Calculated properties

N12 predicts that SrPbMgH6 in P3m1 has a m_e* of 0.27 m0. rMS-RPBEl predicts that Re3Pt in Pm-3m, no. 221 has a DOS within ~0.2 eV of E_F of 0.857 states/eV per atom and an average Fermi velocity of 4.768 10⁵ m/s.